Calculated properties

| Crystal | Space group | Method | Remark | Energy of formation [eV/atom] | expt. |
|---|---|---|---|---|---|
| Mg3ZnS2Te2 | R3m | PBEsol | - | -0.96 | - |
| monoclinic Al<sub>2</sub>AuAg<sub>3</sub>La<sub>2</sub>Mg<sub>2</sub> | #5 | PBEsol | - | -0.38 | - |
| tetragonal Au<sub>6</sub>ZrSc | #123 | PET-OMat-S (machine-learned potential) | - | -0.37 | - |
| Rh2PtSn | P4/mmm | r2SCAN | - | -0.33 | - |
| perovskite SnCdO<sub>3</sub> | - | PBEsol | - | -1.48 | - |
| hexagonal Au<sub>2</sub>ScMg | #194 | PBEsol | - | -0.71 | - |
| hexagonal TiW<sub>4</sub>C<sub>5</sub> | #187 | r2SCAN-L | - | -0.24 | - |
| monoclinic MnNbTe<sub>4</sub> | #10 | LDA | doubtful: it includes the strain energy of another functional's geometry | -0.14 | - |
| cubic InCu<sub>2</sub> | #227 | rMS-RPBEl | - | -0.04 | InCu2 (η, P63/mmc): formation enthalpy -24 kJ/mol |
| monoclinic WSrBa<sub>2</sub>O<sub>6</sub> | #12 | r2SCAN+D3(BJ) | - | -3.04 | - |
| Be2Hg4TeSe5 | Cm | PBEsol | - | -0.34 | - |
| orthorhombic CdAg<sub>2</sub>SiS<sub>2</sub>Se<sub>2</sub> | #42 | PET-OMAD-S (machine-learned potential) | - | -0.38 | - |
| trigonal Sr<sub>2</sub>BaS<sub>3</sub> | #164 | PBEsol | - | -2.18 | - |
| hexagonal BeRbP | #194 | PET-OMAD-S (machine-learned potential) | - | -0.38 | - |
| triclinic Al<sub>2</sub>AgLiSe<sub>3</sub>Te | #1 | PET-OMAD-S (machine-learned potential) | - | -0.72 | - |
| TaPd | Pmma | MACE-MPA-0 (machine-learned potential) | - | -0.25 | - |
| TiTaGe | I4/mmm | r2SCAN-L | doubtful: it includes the strain energy of another functional's geometry | -0.44 | - |
| hexagonal Ca<sub>2</sub>Li<sub>2</sub>PAs | #187 | LDA | - | -1.09 | - |
| monoclinic ThMgI<sub>2</sub>Br<sub>4</sub> | #12 | BEEF-vdW | - | -1.69 | - |
| orthorhombic RuTa | #62 | PET-OMat-S (machine-learned potential) | - | -0.26 | - |
| orthorhombic TlAu<sub>5</sub> | #65 | r2SCAN | - | 0.06 | - |
| orthorhombic NbV<sub>2</sub>Sb | #40 | TM | doubtful: it includes the strain energy of another functional's geometry | -0.33 | - |
| Cu₂YCaGe₂ | P-3m1 | r2SCAN | doubtful: it relaxed to a cell whose proportions differ from the given one's by over 8% | -0.65 | - |
| Mg6HfZr2In3 | C2/m | r2SCAN | - | -0.22 | - |
| BaCd4La | F-43m | r2SCAN | - | -0.32 | - |
| ScZrRuRh | F-43m | AM05 | - | -0.77 | - |
| cubic InPd<sub>3</sub>C | #221 | HSE06 | - | -0.14 | - |
| orthorhombic SnInAgTi | #47 | vdW-DF-cx | - | -0.16 | - |
| rhombohedral AlSc<sub>2</sub>La<sub>2</sub>N<sub>5</sub> | #160 | r2SCAN | - | -1.47 | - |
| trigonal In<sub>3</sub>NPAs | #156 | PBEsol | - | 0.05 | - |
| trigonal Pt<sub>2</sub>Au | #164 | RPA@r2SCAN | - | 0.07 | - |
| cubic ZnPt<sub>7</sub> | #225 | PBEsol | - | -0.20 | - |